Computed values

Within RPBE//rev-vdW-DF2, the reaction cyclo[C(C(C)(CH3))CCHC(CH3)(O)CHCH]* + O* → cyclo[C(C(C)(CH2))CCHC(CH3)(O)CHCH]* + OH* on Ru(10-11) is found to have an Ea relative to separately adsorbed reactants of 1.56 eV. the reaction (CH3)3CNH2* + O* → CH3C(CH2)(CH3)NH2* + OH* on Mo(110) was studied in optB88-vdW//rev-vdW-DF2 (remark: the same calculation in rev-vdW-DF2 missed its lab check), where its Ea relative to separately adsorbed reactants equals 1.56 eV. Within r2SCAN+rVV10//rev-vdW-DF2, the Langmuir–Hinshelwood step from Rh(acac)3* and O* to Rh(CH3C(O)CHC(CH2)O)(acac)2* and OH* on Rh(111) (acac: acetylacetonate) (remark: the same calculation in rev-vdW-DF2 missed its lab check; the barrier may be too low, as DFT didn't follow the whole path; the slab's lower magnetic state isn't used) is found to have an Ea relative to separately adsorbed reactants of 1.04 eV. conversion of surface-bound cyclo[CCCHCHCHCH] to cyclo[CCCCHCHCH] by O adatoms, with OH* as co-product, on Ir(211) was studied in rev-vdW-DF2 (remark: this method missed its lab check; the barrier may be too low, as DFT didn't follow the whole path), where its Ea relative to separately adsorbed reactants equals 1.79 eV.